Formula, System, Method, Remark, Result
otherwise clean Si(001)-(2×1) with the first atom dimerised to one Sn atom, "reaction H* + H* → H2(g) (recombinative desorption) at neighbouring atoms of two dimers in one row (Si-H and Si-H), 2.36 nm² cell", HSE06-D3(BJ)//r2SCAN+rVV10, not checked against measurements, energy of reaction to the separated products 1.80 eV; surface reaction energy excluding product desorption 1.68 eV; energy needed to release the adsorbed product into the gas phase 0.12 eV
"amorphous Si2N2O with 1.7 NH2, 3.4 OH and 3.4 NH per nm²", "reaction O-H* + HfCl4 → O-HfCl3* + HCl at a full inhibitor layer of (dimethylamino)trimethylsilane (bound by SiMe3(NMe2) + H* → SiC3H9* + C2H7N; 2.5 per nm²), 1.18 nm² cell", ωB97M-V//r2SCAN+rVV10, not checked against measurements; its edge-sharing tetrahedra may be unusually reactive; one patch of a glass that a learned potential made; the slab has a lower form, energy of the separated products relative to the separated reactants 0.84 eV
W(OH)Cl₄* dissociation into WCl₄* and OH* on W(110), -, RPBE//rev-vdW-DF2, this method puts whole depositions too far uphill, reaction energy with each species adsorbed separately -0.32 eV
Al(CH₃CH(CH₂)CH₃)2F* → Al(CH₃CH(CH₂)CH₃)F* + CH₃CH(CH₂)CH₃* on the Al-terminated Al₃Ta(110) surface, -, r2SCAN+rVV10//rev-vdW-DF2, this method puts whole depositions too far uphill, reaction energy with each species adsorbed separately 0.37 eV
amorphous WO₃ with 4.1 OH/nm² (model of the native oxide on W), "reaction [C4H9S]* + MoCl5 → Cl* + [C4H9S]MoCl4 at a full inhibitor layer of butanethiol (bound by BuSH + OH* → C4H9S* + H2O; 4.1 per nm²), less one molecule per cell,, 1.46 nm² cell", HSE06-D3(BJ)//r2SCAN+rVV10, not checked against measurements; one patch of a glass that a learned potential made, energy of the separated products relative to the separated reactants -0.26 eV
the reaction AlH(N(CH3)3)* → Al(N(CH3)3)* + H* on Rh(111), -, rev-vdW-DF2, this method puts whole depositions too far uphill, reaction energy with each species adsorbed separately -0.08 eV
"2×1-reconstructed Si₀.₅Ge₀.₅(100) surface, one F per dimer atom", "etch step (*Ge)(*GeF)(*Si)SiF + F(g) → (*Ge)(*Si)SiF2 + *GeF• (F• breaking the Si-Ge dimer bond, from the Si side), at a site where one Si atom starts bonded to F at 1.59, Si at 2.36, Ge at 2.39, Ge at 2.47 Å, 1.22 nm² cell", r2SCAN+rVV10, not checked against measurements; one random arrangement of the alloy, reaction energy relative to the separated reactants -4.57 eV
surface reaction SiFI* → SiF* + I* on the Ni-terminated δ-Ni₂Si(100) surface (axes b < a < c), -, rev-vdW-DF2, not checked against measurements; an adsorbate has partly split, reaction energy with each species adsorbed separately -0.22 eV
the reaction MoO2Cl* → MoOCl* + O* on Si-terminated Mo3Si(110), -, r2SCAN+rVV10//rev-vdW-DF2, this method puts whole depositions too far uphill, reaction energy with each species adsorbed separately 0.15 eV
bare C54-phase TiSi₂(001), "reaction Mo(CO)6 → Mo(CO)5* + CO* (with further changes of bonds), 1.57 nm² cell", optB88-vdW//r2SCAN+rVV10, not checked against measurements; other bonds change too; the slab has a lower form, energy change of reaction from isolated reactants to adsorbed products -3.12 eV
a-Al₂O₃ with an OH site density of 7.2 sites/nm², "reaction O-H* + Mo(PhEt)2 → O-Mo(PhEt)(PhEt·H)* (Mo(PhEt)2 = bis(ethylbenzene)molybdenum) at a full inhibitor layer of acetic acid (bound by AcOH + OH* → C2H3O2* + H2O; 5.4 per nm²), less one molecule per cell,, 1.11 nm² cell", optB88-vdW//r2SCAN+rVV10, "not checked against measurements; a surface atom is drawn up, over an unknown barrier; one patch of a glass that a learned potential made; the reference layer relaxed to a lower form; the slab has a lower form", energy change of reaction from isolated reactants to adsorbed products 0.97 eV
reaction Ti(CH3CH(CH3)O)(CH3C(CH3)O)* → Ti(CH3CH(CH3)O)* + CH3C(CH3)O* on N/Ti-terminated TiN(100), -, r2SCAN+rVV10//rev-vdW-DF2, this method puts whole depositions too far uphill, reaction energy with each species adsorbed separately 1.93 eV
bare Mo(110), "reaction Hf(OtBu)4 → Hf(OtBu)3* + OtBu* (Hf(OtBu)4 = tetrakis(tert-butoxo)hafnium), 1.54 nm² cell", rev-vdW-DF2//r2SCAN+rVV10, not checked against measurements, reaction energy to the adsorbed products relative to the separated reactants (annealed surface) -3.21 eV
Si₄₀C₄₄H₆₀ model of a-SiC:H at 42 at% H, "reaction Si-Si + HCl → Si-Cl + H-Si of one molecule with one Si-Si bond, at one 2.39 Å bond picked as typical, with the attacked Si bonded to 1 H, 2 C and 1 Si, and the leaving Si to 2 C and 2 Si at angles of 95°, 115° and 130° to the bond", PBE0-D3(BJ) on r2SCAN+rVV10 geometries, the same calculation in r2SCAN+rVV10 missed its lab check on reaction energies; the glass is a bond-switching model, "energy of reaction from the separated gas molecule and glass, negative when energetically favored 0.42 eV"
formation of CH₂* and OH* from CH₂OH* on (10-11)-oriented hexagonal MoSi₂ with a terminating Si layer, -, optB88-vdW//rev-vdW-DF2, not checked against measurements; the surface itself rearranges, reaction energy with each species adsorbed separately -1.58 eV
Si(100) 2×1 with both atoms of every dimer bearing one H, "etch step (*Si)2SiF2 + H2O2(g) → (*Si)SiF2(OH) + *Si(OH) (H2O2 breaking the Si-Si back bond; once the site has reacted with 1 HF), 1.18 nm² cell", rev-vdW-DF2//r2SCAN+rVV10, not checked against measurements, "reaction energy relative to the separated reactants -4.52 eV; reaction energy from the separated reactants to the product, at the best site found -4.73 eV"
reaction Ru(Me-amd)2(CO)2* → Ru(CH3NC(CH2)NCH3)(Me-amd)(CO)2* + H* on Ru(10-11), "Me-amd: N,N'-dimethylacetamidinate", rev-vdW-DF2, this method puts whole depositions too far uphill, reaction energy with each species adsorbed separately -0.53 eV
"bare θ-TaN(0001), ending in Ta", "etch step HBr(g) → Br (on 3 Ta) + H (on 3 Ta) (HBr breaking its H-Br bond), 0.89 nm² cell", r2SCAN+rVV10, "not checked against measurements; its electronic state is in doubt; the surface is metastable, as it has a lower form", reaction energy relative to the separated reactants -4.31 eV
bond scission in adsorbed C₂H₂ yielding CHC* + H* on the Ni/Si termination of NiSi(010) (Miller indices for b < a < c), -, optB88-vdW//rev-vdW-DF2, not checked against measurements, reaction energy with each species adsorbed separately 0.65 eV
a-Si₃N₄ slab terminated by NH₂ (4.3 nm⁻²) and NH (4.3 nm⁻²), "reaction N-[C2H6ClSi]* + Hf(NMe2)4 → N-Hf(NMe2)3* + [C2H6ClSi]NMe2 (Hf(NMe2)4 = tetrakis(dimethylamido)hafnium) at a full inhibitor layer of dichlorodimethylsilane (bound by SiMe2Cl2 + H* → SiC2H6Cl* + HCl; 2.6 per nm²), less one molecule per cell,, 1.16 nm² cell", optB88-vdW//r2SCAN+rVV10, not checked against measurements; its edge-sharing tetrahedra may be unusually reactive; one patch of a glass that a learned potential made; the slab has a lower form, energy change of reaction from isolated reactants to adsorbed products 1.48 eV; energy of the separated products relative to the separated reactants -0.13 eV
fragmentation of Co(CH₃N(CH₂)CH₂CH₂N(CH₃)CH₃)Cl₂ into CoCl₂ and CH₃N(CH₂)CH₂CH₂N(CH₃)CH₃ (all adsorbed) on the silicon-terminated (111) facet of CoSi₂, -, optB88-vdW//rev-vdW-DF2, this method puts whole depositions too far uphill, reaction energy with each species adsorbed separately -0.37 eV
a-HfO₂ with an OH site density of 6.7 sites/nm², "reaction O-H* + HfCp(NMe2)3 → O-Hf(C5H5)(NMe2)2* + HNMe2 (HfCp(NMe2)3 = (cyclopentadienyl)tris(dimethylamido)hafnium) at a full inhibitor layer of HCOOH (bound by HCOOH + OH* → CHO2* + H2O; 6.7 per nm²), less one molecule per cell,, 1.19 nm² cell", ωB97M-V//r2SCAN+rVV10, "not checked against measurements; a surface atom is drawn up, over an unknown barrier; one patch of a glass that a learned potential made; other bonds change too", energy change of reaction from isolated reactants to adsorbed products -1.29 eV; energy of the separated products relative to the separated reactants -0.66 eV
the reaction CH3N* → CH3* + N* on Co(0001), -, RPBE//rev-vdW-DF2, not checked against measurements, reaction energy with each species adsorbed separately 0.40 eV
"amorphous MoO₃ surface bearing 4.1 OH groups per square nanometer, a model of the native oxide on Mo metal", "reaction Ru(EtCp)(NC4H4) → RuC11H13N(H)* (in which the surface's O-H bond parts, with what it took from the surface in brackets; Ru(EtCp)(NC4H4) = (ethylcyclopentadienyl)(pyrrolyl)ruthenium), 1.46 nm² cell", optB88-vdW//r2SCAN+rVV10, not checked against measurements; one patch of a glass that a learned potential made, energy change of reaction from isolated reactants to adsorbed products -2.00 eV
reaction Ni(CH3CH(CH2)CH3)(tmeda)Cl* → Ni(CH3C(CH2)CH3)(tmeda)Cl* + H* on Al/Ni-terminated NiAl(110), tmeda: tetramethylethylenediamine, rev-vdW-DF2, this method puts whole depositions too far uphill, reaction energy with each species adsorbed separately 0.20 eV
dissociation of adsorbed SiClF₂ into adsorbed SiF₂ and an adsorbed Cl atom on Si-terminated PtSi(011) (axes b < a < c), -, optB88-vdW//rev-vdW-DF2, not checked against measurements, reaction energy with each species adsorbed separately -0.25 eV
Mo(NH₂)Cl₂(ad) → Mo(NH)Cl₂(ad) + H(ad) on β-Mo₂N(001) (Mo/N-terminated), -, optB88-vdW//rev-vdW-DF2, this method puts whole depositions too far uphill, reaction energy with each species adsorbed separately 0.14 eV
"cleavage of hydrogen from surface-bound CH₃NH₂, with CH₂NH₂ and H both staying adsorbed, on Al₃Ti(110) terminated by aluminum", -, r2SCAN+rVV10//rev-vdW-DF2, not checked against measurements, reaction energy with each species adsorbed separately 0.41 eV
"cleavage of chlorine from surface-bound RuCl₂(CO), with RuCl(CO) and Cl both staying adsorbed, on RuAl(100) terminated by aluminum", -, rev-vdW-DF2, this method puts whole depositions too far uphill, reaction energy with each species adsorbed separately -0.17 eV
elementary step CH₃N(CH₂)CH₂* → CH₃NCH₂* + CH₂* on Al₃Sc(111) with mixed Al/Sc termination, -, rev-vdW-DF2, not checked against measurements, reaction energy with each species adsorbed separately -0.87 eV
AlBrI* → AlI* + Br* step on the Al-terminated γ-TiAl(110) slab, -, r2SCAN+rVV10//rev-vdW-DF2, this method puts whole depositions too far uphill; the slab's lower magnetic state isn't used, reaction energy with each species adsorbed separately 0.25 eV
reaction Ir(MeCp)(chd)* → Ir(cyclo[CH2CHCHCHCHCH])(MeCp)* + H* on Ir(211), "chd: 1,3-cyclohexadiene", RPBE//rev-vdW-DF2, this method puts whole depositions too far uphill; a pose with a barely broken bond is lower, reaction energy with each species adsorbed separately -1.25 eV